* a-InGaZnO4 at a low density of 5.53 g/cm³, In atom (with a share of the trapped electrons; neighbours O at 2.11, 2.14, 2.21, 2.24 and 2.34 Å; nearest metal In at 3.03 Å; 4.46 Å from the defect) at interstitial H (charge -1; as a hydroxyl; nearest metals Ga at 2.4 Å, In at 2.8 Å, In at 2.8 Å, Ga at 2.9 Å and Zn at 2.9 Å): LAK on r2SCAN geometries (remark: such values missed their lab check, which had only other elements; a learned potential made the glass; it may ionize in a larger cell; metals trap two of the electrons, and in HSE06 such forms are almost never as stable as charge +1; includes a lasting rearrangement of the glass) quadrupole coupling C_Q of ¹¹⁵In 149 MHz, field-gradient asymmetry η 0.26
* the reaction Mo(NH2)(OH)* → Mo(NH2)* + OH* on Mo/N-terminated β-Mo2N(001): r2SCAN+rVV10//rev-vdW-DF2 (remark: the same calculation in rev-vdW-DF2 missed its lab check; the program warned about an electronic state) activation barrier from the adsorbed reactant 1.39 eV
* wurtzite Al0.67Sc0.33N with Be on 8.33% of the cation sites and O on 8.33% of the anion sites, stress-free, one quasi-random Al28Sc16Be4N44O4 cell: r2SCAN+rVV10 density 3.339 g/cm³, effective polar phonon frequency (perpendicular to c) 602 cm-1, effective polar phonon frequency (along c) 452 cm-1
* Ge on Sn's site beside a vacancy of S in free-standing monolayer 1T-SnS2: DFT-HSE06 highest stable charge 2 e, lowest stable charge 0.00 e
* hydroxylated monoclinic HfO2(-111), with 2.3 terminal OH and 2.3 bridging OH per nm², surface Hf atom (bonded to 7 O; 1.5 Å below the adsorbate-free surface's top heavy atom) beside intact adsorbed O3, coverage 0.76 per nm²: r2SCAN+rVV10 shortest bond length Hf-O 2.11 Å, longest bond length Hf-O 2.29 Å
* an extra Ru atom in amorphous ZrO2, charge +2, mean over cells: DFT-r2SCAN (remark: a learned potential made the glass) Bader charge of Ru (at the start of migration) 1.12 e, net spin moment (at the start of migration) 0.7 μB, distance from Ru to its nearest atom (at the start of migration) 2.04 Å, strain energy of the glass (at the start of migration) 2.40 eV
* reaction MoOF4(g) + 2/9 (CH3)3CNH2(g) → Mo(s) + 7/9 CF2O(g) + 1/9 CO2(g) + 1/9 N2(g) + 22/9 HF(g): rev-vdW-DF2 (remark: this method missed its lab check, putting depositions too far uphill) electronic reaction energy 3.23 eV, reaction free energy with each gas at 1 bar (200 °C) 1.69 eV, reaction free energy with each gas at 1 bar (300 °C) 1.39 eV, reaction free energy with each gas at 1 bar (400 °C) 1.09 eV
* 2H-MoSe2 in P6_3/mmc, no. 194, P_i defect: r2SCAN+rVV10 distance from the P atom to its nearest neighbour, Se (charge -1) 2.06 Å
* 3C-GaP, Ge_P defect, minimum-energy configuration at every charge state: DD-r2SCAN (remark: not checked against measurements) transition level above valence band (0/-1) 0.29 eV, pressure coefficient of the transition level's height above the valence band (0/-1) -3 meV/GPa, pressure coefficient of the transition level's depth below the conduction band (0/-1) -14 meV/GPa; vs experiment: GaP (F-43m): defect level above the valence band 257 meV (for Ge, acceptor)
* homogeneous gas-phase addition reaction Rh(acac)(1,5-COD) + H2 → RhH2(acac)(1,5-COD), acac: acetylacetonate, cod: 1,5-cyclooctadiene: r2SCAN-D4//ωB97X-D3(BJ) (remark: the same calculation in ωB97M-V missed its lab check on activation energies) activation enthalpy at 298 K (from separated reactants, singlet path) 68.8 kJ/mol
* HfZrO4 in Cmmm, no. 65, Ta_i defect: G0W0@r2SCAN + r2SCAN relaxation energies (remark: a lower state may be missing; spin-orbit coupling matters here, and is left out; less sure for a partly filled d or f shell; a charge may not be stable; the host's gap may be too narrow; not converged with the cell's size; not checked against measurements) transition level above valence band (+3/+2) 4.19 eV, transition level above valence band (+2/+1) 4.15 eV, transition level above valence band (+1/0) 4.31 eV
* amorphous SiO2 with 4.1 OH per nm², etch step (*O)SiF3 + CH2F2(g) → *OCH2F + SiF4(g) (CH2F2 breaking the last Si-O back bond; once the site has reacted with 2 HF), at the Si that starts bonded to F at 1.56, F at 1.57, F at 1.57 and O at 1.60 Å, whose 1.60 Å bond breaks, 1.45 nm² cell: r2SCAN+rVV10 (remark: one patch of a glass that a learned potential made; one site of one small amorphous model; the surface is metastable, as it has a lower form; charges from the smooth valence density) Bader charge of the reacting Si atom at the transition state 3.30 e, Bader charge of the reacting O atom at the transition state -1.55 e, Bader charge of the reacting C atom at the transition state 0.78 e, Bader charge of the reacting F atom at the transition state -0.82 e
* P42/nmc ZrO2 containing 12.5 cation% Y, 6.25 cation% Ti and compensating vacancies on 3.12% of O sites, stress-free, Zr26Y4Ti2O62 SQS supercell, one configuration: HSE06 on r2SCAN+rVV10 geometries (remark: not checked against measurements; the polar phase is strongly distorted) highest filled level relative to the polar Pca21 phase's (aligned at the anions) -0.12 eV, lowest empty level relative to the polar Pca21 phase's (aligned at the anions) 0.32 eV
* Pb adatom on free-standing 1L 1H-WSe2 with one V_W point defect: RPBE on r2SCAN+rVV10 geometries (remark: not checked against measurements; assumes that the spin changes freely; leaving the opening costs more) barrier to pass through the sheet from its deepest site 1.27 eV
* Hf(OtBu)4 adsorbed on amorphous Si3N4 with 4.3 NH2 and 4.3 NH per nm², coverage 0.43 × 10¹⁴ cm⁻², molecular state: r2SCAN+rVV10 (remark: one small patch, and a learned potential made the glass; the surface is metastable, as it has a lower form) shortest bond from adsorbate Hf to surface N 2.61 Å, shortest hydrogen bond (N-H···O, from the surface's H to the acceptor) 2.20 Å, largest change in Hf-O bond length on adsorption 0.066 Å, largest change in C-O bond length on adsorption 0.019 Å
* Si(100)-(2×1), with one H on each dimer atom, etch step F2(g) → F (on a further Si and a further Si) + F (on the site's own Si), with the surface's Si-Si parted (the first reaction of F2 near the Si-Ge dimer bond of (*Ge)2(*GeH)SiH; Ge in place of three of the site's Si neighbours), 1.18 nm² cell: r2SCAN+rVV10 (remark: this method missed its lab check on barriers; another bond may react more easily; no saddle was found) activation barrier (from the start of the path) 0.00 eV